- outward diffusion of S at the Sc-terminated ScSi(010) surface, axes c < a < b, 1.7 S atoms/nm², from its most stable site up to 2.15 Å deep to that on the surface: RPBE on rescaled rev-vdW-DF2 geometries (remark: not checked against measurements; run without spin, though it may be magnetic; metastable, as a structure with a displaced host atom lies over 1 eV lower; a whole plane shifted sideways, so it may depend on the slab's size; a lower route may have been missed; the saddle leads to a state with a displaced host atom; not the effective barrier, as the route passes a lower minimum that would trap the atom) E_TS − E_IS without zero-point energy 0.01 eV
- migration of the F atom deeper into Pd at its (111) surface, the most weakly bound atom of an adsorbed layer of 10.1 F atoms/nm² (6 per cell), with the others left on the surface, from its most stable site on the surface to that up to 2.15 Å deep: rev-vdW-DF2 (remark: not checked against measurements; metastable, as a structure with a displaced host atom lies lower; the saddle leads to a state with a displaced host atom; not the effective barrier, as the route passes a lower minimum that would trap the atom) E_TS − E_IS without zero-point energy 0.54 eV
- outward diffusion of Cl at the Si-terminated NbSi2(10-12) surface, 1.0 Cl atoms/nm², from its most stable site 2.15 to 4.3 Å deep to that up to 2.15 Å deep: BEEF-vdW on rescaled rev-vdW-DF2 geometries (remark: not checked against measurements; metastable, as a structure with a displaced host atom lies over 1 eV lower; the saddle leads to a state with a displaced host atom; not the effective barrier, as the route passes a lower minimum that would trap the atom) E_TS − E_IS without zero-point energy 0.61 eV
- chlorine outdiffusion at the copper (111) surface, 2.0 Cl atoms/nm², from its most stable site 2.15 to 4.3 Å deep to that on the surface: rev-vdW-DF2 (remark: not checked against measurements; a whole plane shifted sideways, so it may depend on the slab's size; metastable, as a structure with a displaced host atom lies lower; the saddle leads to a state with a displaced host atom; not the effective barrier, as the route passes a lower minimum that would trap the atom) E_TS − E_IS without zero-point energy 0.02 eV
- H in-diffusion at Mo(321) (stepped surface), the most weakly bound atom of an adsorbed layer of 10.8 H atoms/nm² (6 per cell), with the others left on the surface, from its most stable site up to 2.15 Å deep to that 2.15 to 4.3 Å deep: RPBE on rescaled rev-vdW-DF2 geometries (remark: not checked against measurements; not the effective barrier, as the route passes a lower minimum that would trap the atom) E_TS − E_IS without zero-point energy 0.47 eV
- outward diffusion of H at the N-terminated ε-TaN(101̄1) surface, 1.2 H atoms/nm², from its most stable site 2.15 to 4.3 Å deep to that up to 2.15 Å deep: r2SCAN+rVV10 on rescaled rev-vdW-DF2 geometries (remark: not checked against measurements; the saddle leads to a state with a displaced host atom; not the effective barrier, as the route passes a lower minimum that would trap the atom) E_TS − E_IS without zero-point energy 1.24 eV
- N penetration into Al-terminated θ-CuAl₂(001), the most weakly bound atom of an adsorbed layer of 9.6 N atoms/nm² (7 per cell), with the others left on the surface, from its most stable site up to 2.15 Å deep to that 2.15 to 5 Å deep: rev-vdW-DF2 (remark: not checked against measurements; the layer reconstructs the surface, and other reconstructions may be lower; a whole plane shifted sideways, so it may depend on the slab's size; metastable, as a structure with another adatom moved lies lower; the saddle leads to a state with another adatom moved; not the effective barrier, as the route passes a lower minimum that would trap the atom) E_TS − E_IS without zero-point energy 1.39 eV
- migration of the Cl atom from a deeper site toward the Si-terminated (101̄2) surface of TaSi₂, 1.0 Cl atoms/nm², from its most stable site 2.15 to 4.3 Å deep to that up to 2.15 Å deep: r2SCAN+rVV10 on rescaled rev-vdW-DF2 geometries (remark: not checked against measurements; metastable, as a structure with a displaced host atom lies over 1 eV lower; the saddle leads to a state with a displaced host atom; not the effective barrier, as the route passes a lower minimum that would trap the atom) E_TS − E_IS without zero-point energy 0.01 eV